DFT results

cubic CaSnO3 was studied in PBEsol, where its lowest optical phonon at the zone centre (negative if imaginary) equals -140.8 cm⁻¹, its mean electronic relative permittivity equals 4.183, its long-wavelength refractive index (mean over directions) equals 2.045 and its birefringence (extraordinary less ordinary index) equals 0.000.